First-principles data

compound & system & method & remark & result \\
\hline
an interstitial O2 molecule in amorphous InGaZnO4 (cooled at 3 K/ps) & mean over sites beside voids & DD-PBE0 & a learned potential made the glass; not checked against measurements, and a related check on crystals missed & effective correlation energy U 0.22 eV \\
an O vacancy near the interface of SiO2 on the polar faces of 4H-SiC & 3.8 Å into the amorphous SiO2 from interface 2, the C face, (000-1), of 4H-SiC against SiO2, at a site bonded to 2 Si & HISS & one site in one model; the same calculation in HSE06 missed its lab check & Hubbard U of the defect level, U_eff, with q = +1 as the middle charge state -1.10 eV \\
interstitial hydrogen near the interface between SiO₂ and Si(110) & 0.1 Å into the Si from interface 2, bonded to 2 Si at charge +1, bonded to 1 Si at charge -1 & TASK & one site in one model; its depth differs with its charge; the same calculation in HSE06 missed its lab check & Hubbard U of the defect level, U_eff, with q = 0 as the middle charge state -0.38 eV \\